First-principles data

Within RPBE//rev-vdW-DF2, the cleavage of one Al–Cl bond in adsorbed Al(CH₃CH(CH₂)CH₃)Cl₂ to give adsorbed Al(CH₃CH(CH₂)CH₃)Cl and Cl on Al-terminated RuAl(100) (remark: this method puts whole depositions too far uphill) is found to have a ΔrE for separately adsorbed species of 0.31 eV.
Within r²SCAN+rVV10//rev-vdW-DF2, the reaction RuH2(PF3)3* → RuH(PF3)3* + H* on Ru(0001) (remark: this method puts whole depositions too far uphill) is found to have a ΔrE for separately adsorbed species of -0.20 eV.
The reaction H* + H* → H2(g) (recombinative desorption) at two neighbouring atoms of a step's edge (Si-H and Ge-H) on hydrogen-terminated Si(001)-2×1 surface with SB steps in the non-rebonded configuration (4.73 nm² cell) was studied in RPBE//r²SCAN+rVV10 (remark: not checked against measurements; a state with two lone dangling bonds may have a lower, spin-polarized form; its electronic state is in doubt), where its E_rxn to fully separated products equals 1.73 eV.
Within RPBE//r²SCAN+rVV10, the ligand transfer F* + HCl → Cl* + HF, which hands Cl to a top Mg atom (originally bonded to 5 F) on MgF2(110) (1.58 nm² cell) (remark: not checked against measurements; the ligand ends on another atom) is found to have a reaction energy from the separated reactants to the separated products of 0.53 eV.
bond cleavage in MoO(NH)(OH)* yielding MoO(OH)N* and H* on the Mo/N-terminated (001) facet of β-phase Mo₂N was studied in r²SCAN+rVV10//rev-vdW-DF2 (remark: this method puts whole depositions too far uphill), where its ΔrE for separately adsorbed species equals -0.16 eV.
The reaction O-H* + MoO2Cl2 → O-MoO2Cl* + HCl at a full inhibitor layer of iodoethane (bound by EtI + H* → C2H5* + HI; 4.5 per nm²) on amorphous Al2O3 with 7.2 OH per nm² (1.11 nm² cell) was studied in rev-vdW-DF2//r²SCAN+rVV10 (remark: not checked against measurements; one patch of a glass that a learned potential made; the slab has a lower form), where its E(adsorbed products) − E(separated reactants) equals -0.31 eV.
the reaction CpH* → (Cp)* + H* on Ni-terminated δ-Ni2Si(100) (axes b < a < c) was studied in rev-vdW-DF2 (remark: not checked against measurements), where its ΔrE for separately adsorbed species equals 0.37 eV.
Within optB88-vdW//rev-vdW-DF2, the reaction SiH3OCH(CH3)2* → CH3CH(CH3)O* + SiH3* on Si-terminated C54-TiSi2(111) (remark: not checked against measurements) is found to have a ΔrE for separately adsorbed species of -0.11 eV.
The reaction Si-O + HCl → Si-Cl + H-O of one molecule with one Si-O bond in porous organosilicate glass (SiCOH) with two methyl groups to three Si (modelled as Si27C18O45H54) (lowest found in a search over such bonds) was studied in rev-vdW-DF2 on r²SCAN+rVV10 geometries (remark: the same calculation in r2SCAN+rVV10 missed its lab check on reaction energies; the glass is a bond-switching model), where its product-state energy with the free molecule plus empty glass as the zero of energy (negative = more stable) equals -0.23 eV.
Within r²SCAN on r²SCAN+rVV10 geometries, the reaction Si-N + H2O → Si-OH + H-N of one molecule with one Si-N bond in hydrogenated amorphous silicon carbonitride (SiCN:H) with 21% H (modelled as Si46N32C26H28) (mean over 3 typical bonds) (remark: the same calculation in r2SCAN+rVV10 missed its lab check on reaction energies; the glass is a bond-switching model; this glass's gap and easiest reactions may be those of defects; many such bonds gave no path; at some sites the attacked bond doesn't fully break) is found to have a product-state energy with the free molecule plus empty glass as the zero of energy (negative = more stable) of 1.18 eV.
the reaction cyclo[C(CH2CH3)(O)CHCHCHCHCH]* → PhEt* + O* on Mo(110) (PhEt: ethylbenzene) was studied in r²SCAN+rVV10//rev-vdW-DF2 (remark: not checked against measurements), where its ΔrE for separately adsorbed species equals -1.88 eV.
Within optB88-vdW//rev-vdW-DF2, the reaction AlH3(N(CH3)3)* → AlH3* + N(CH3)3* on Cu(111) (remark: this method puts whole depositions too far uphill) is found to have a ΔrE for separately adsorbed species of 0.35 eV.